compound & system & method & remark & result \\
\hline
a-InGaZnO$_{4}$ obtained at a quenching rate of 3 K ps⁻¹ & O atom (bonded to 1 In, 1 Ga and 1 Zn; 3.17 Å from the defect) at interstitial H (charge +1; as a hydroxyl; nearest metals Zn at 2.4 Å, Zn at 2.5 Å, In at 2.6 Å, In at 2.8 Å and Ga at 3.3 Å) & DFT-r2SCAN & not checked against measurements; a learned potential made the glass; without the cell's charged background, about 0.2 eV higher per unit of positive charge; with the core hole its sign may differ & initial-state oxygen 1s core-electron binding energy minus its mean value in the film without defects 0.35 eV; initial-state O 1s core-level binding energy shift relative to the same atom in the defect-free structure 0.02 eV \\
aqueous-phase conversion of [Fe(H$_{2}$O)$_{6}$]³⁺ to [Fe(C$_{3}$H$_{2}$O$_{4}$)(H$_{2}$O)$_{4}$]⁺ by uptake of C$_{3}$H$_{2}$O$_{4}$²⁻ and loss of 2 H$_{2}$O & ligand, in any protonation state: malonate & PBE0-D3(BJ)/SMD//B3LYP-D4 with no outer waters & the same calculation in ωB97M-V/SMD missed its lab check; the method's mean absolute error on like measurements is 8.8 log units & log10 K$_{assoc}$ at T = 25 °C 29.0 \\